[r2SCAN] SnBrF (Aem2, No. 39): atomic volume = 24.6 Å^3/atom